Q: What does r2SCAN+rVV10 give for a C atom (in a molecule with no bond to the surface; bonded to 2 H, N and C; one of 2 alike) of intact adsorbed SiMe3(NEt2) on Ru(0001) surface with a monolayer of hydrogen adsorbed at fcc hollow sites (areal coverage of 0.99 per square nanometer) (remark: at best metastable, as a reacted form is lower)?
A: The C-H bond length (min) is 1.09 Å, the largest bond length d(C–H) is 1.11 Å, the length of the C–N bond is 1.44 Å, the d_C-C is 1.52 Å and the height h above the top non-H atom of the adsorbate-free slab is 3.7 Å.